When an O vacancy with added H and F near the interface of nitrided SiO2 on the polar faces of 4H-SiC (Si-face (0001) 4H-SiC/nitrided a-SiO2 interface 1, 0.9 Å on the SiO2 side) is calculated with r2SCAN (remark: one site in one model; this method missed its lab check), the bond length Si-H (q = 0) is 1.482 Å, the harmonic Si–H stretching wavenumber in charge state 0 is 2221 cm⁻¹, the anharmonic ν̃(Si–H) stretch, charge state 0 is 2154 cm⁻¹, the harmonic Si-D stretch wavenumber at charge state 0 is 1598 cm⁻¹ and the anharmonic Si–D stretching-mode wavenumber (q = 0) is 1563 cm⁻¹.